Calculated properties

| Crystal | Symmetry | Case | Method | Remark | Result |
|---|---|---|---|---|---|
| V_O in a-In-Ga-Zn-O (In:Ga:Zn = 2:1:2) | - | 161-atom supercell, sample 5, EF at the CBM, referenced to ½O2 | DD-PBE0 | a learned potential made the glass; not checked against measurements | E_form (q = 0, most stable site) 2.40 eV |
| Si-terminated PtSi(011) surface with one Si atom at 1.9 Å depth replaced by Ru | - | axis convention b < a < c, Ru relaxes away from the substitutional site | BEEF-vdW on rescaled rev-vdW-DF2 geometries | the same calculation in rev-vdW-DF2 missed its lab check on pure metals; a whole plane shifted sideways, so it may depend on the slab's size; metastable, as a structure with a displaced host atom lies lower | Ru_Si defect formation energy with chemical potentials from solid Ru and solid Si 1.83 eV; E_seg (vs. equivalent site 5.1 Å deep, negative when this site is preferred) -0.49 eV |
| periodic (110) heterostructure of alternating SrTiO3 and LaAlO3 perovskite layers | - | repeated bilayers of 2 and 2 cation planes, free of stress, P2/m symmetry, pseudocubic axes chosen so that a ≤ b | LDA | the same calculation in r2SCAN+rVV10 missed its lab check; omits the quantum motion that keeps real SrTiO3 non-polar | ω_soft (E ∥ a) 161 cm-1; ω_soft (E ∥ b) 185 cm-1; soft-mode frequency along the c axis 159 cm-1; soft-mode dielectric strength normalised to the sum over all polar phonons (E ∥ a) 0.39; fraction of the b-axis ionic permittivity due to the soft mode 0.31; soft-mode fraction of the ionic dielectric tensor component ε_ion,cc 0.62 |
| bixbyite In2O3 | Ia-3, no. 206 | interstitial F, in the q = -1 charge state | r2SCAN | - | mean Bader charge per atom for 3 In atoms lying 2.2 Å from the defect center 1.98 e; Bader effective charge of an individual In atom at a distance of 2.4 Å from the defect center 1.97 e; mean Bader charge per atom for 3 O atoms lying 2.4 Å from the defect center -1.27 e; mean Bader charge per atom for 3 O atoms lying 2.6 Å from the defect center -1.28 e; mean Bader charge per atom for 3 O atoms lying 3.5 Å from the defect center -1.29 e; mean Bader charge per atom for 2 In atoms lying 3.8 Å from the defect center 1.93 e |